Simulation summary

* LiAlS2 in R3m, no. 160: RPA@r²SCAN enthalpy of formation -1.5 eV atom⁻¹
* Ba3As2N in P-62m, no. 189: SCAN (remark: doubtful: it includes the strain energy of another functional's geometry) enthalpy of formation -0.9 eV atom⁻¹
* Sn3VSe3Te5 in P3m1, no. 156: BEEF-vdW (remark: doubtful: it includes the strain energy of another functional's geometry) enthalpy of formation -0.1 eV atom⁻¹
* V3Co4Ge4 in Immm, no. 71: DFT-PBEsol enthalpy of formation -0.2 eV atom⁻¹
* CdAg3 in Pm-3m, no. 221: PET-OMAD-S (machine-learned potential) enthalpy of formation -0.1 eV atom⁻¹
* In2BAs3 in I4/mmm, no. 139: DFT-PBEsol enthalpy of formation 0.4 eV atom⁻¹
* Mg2Ge2P3As in C2: DFT-HSE06 enthalpy of formation -0.4 eV atom⁻¹
* CrVZrN3 in P3m1: PET-OMat-S (machine-learned potential) enthalpy of formation -1.0 eV atom⁻¹
* GaTaO4 in Cmmm, no. 65: RPA@r²SCAN enthalpy of formation -2.6 eV atom⁻¹
* Pb2SnZnTe4 in R-3m: OFR2 (remark: doubtful: it includes the strain energy of another functional's geometry) enthalpy of formation -0.3 eV atom⁻¹
* LaLi3Al2 in P6/mmm, no. 191: DFT-r2SCAN enthalpy of formation -0.1 eV atom⁻¹
* PbHgS2 in P3m1: DFT-PBEsol enthalpy of formation -0.2 eV atom⁻¹
* In4PAsSb2 in Ama2, no. 40: DFT-PBEsol enthalpy of formation -0.1 eV atom⁻¹
* inverse Heusler Mn2CoAl in F-43m, no. 216: DFT-PBEsol (remark: doubtful) enthalpy of formation -0.3 eV atom⁻¹
* CoPd5Si3 in I-4m2: DFT-PBEsol enthalpy of formation -0.6 eV atom⁻¹
* Cu4InSn2Sb in I4/mmm: DFT-PBEsol enthalpy of formation 0.2 eV atom⁻¹
* CaLaAu2Pb2 in P-3m1: MACE-MPA-0 (machine-learned potential) enthalpy of formation -0.6 eV atom⁻¹
* Mn2Co4AlSn in R-3m, no. 166: DFT-HSE06 (remark: doubtful) enthalpy of formation -0.3 eV atom⁻¹
* InAlS2 in I-42d: DFT-r2SCAN enthalpy of formation -0.9 eV atom⁻¹
* MgNb2C in R3m, no. 160: DFT-r2SCAN enthalpy of formation -0.4 eV atom⁻¹
* SrCuZnAs2 in I-4m2, no. 119: DFT-PBEsol enthalpy of formation -0.5 eV atom⁻¹
* Cd2PbSiAs4 in I-42m, no. 121: DFT-HSE06 (remark: doubtful: it includes the strain energy of another functional's geometry) enthalpy of formation -0.1 eV atom⁻¹
* Y2MnIr4As3 in P-4m2, no. 115: SevenNet-l3i5 (machine-learned potential) (remark: not the ground state; doubtful: it relaxed to a cell whose proportions differ from the given one's by over 8%) enthalpy of formation -0.7 eV atom⁻¹
* Mg3Al2O6 in R3m, no. 160: DFT-PBEsol enthalpy of formation -2.8 eV atom⁻¹
* GeP2O6F2 in P-3, no. 147: optPBE-vdW (remark: doubtful: it includes the strain energy of another functional's geometry) enthalpy of formation -2.2 eV atom⁻¹
* C8H6Br2N2 in Pca21, no. 29: r²SCAN+rVV10 (remark: doubtful: it includes the strain energy of another functional's geometry) enthalpy of formation -0.1 eV atom⁻¹
* Hf4S6SeTe in P3m1: DFT-HSE06 (remark: doubtful: it includes the strain energy of another functional's geometry) enthalpy of formation -1.6 eV atom⁻¹
* CoRuBr6 in C2/m, no. 12: rev-vdW-DF2 (remark: doubtful) enthalpy of formation -0.5 eV atom⁻¹
* BaSBr in C2/m: WC enthalpy of formation -1.8 eV atom⁻¹
* Mn2CoMg in F-43m, no. 216: DFT-HSE06 (remark: doubtful: it includes the strain energy of another functional's geometry) enthalpy of formation 0.2 eV atom⁻¹
* Mn3Al3SiGe2 in Amm2: DFT (LDA) (remark: doubtful: it includes the strain energy of another functional's geometry) enthalpy of formation -0.3 eV atom⁻¹
* ScAsO4 in P21/c, no. 14: DFT-PBEsol enthalpy of formation -2.3 eV atom⁻¹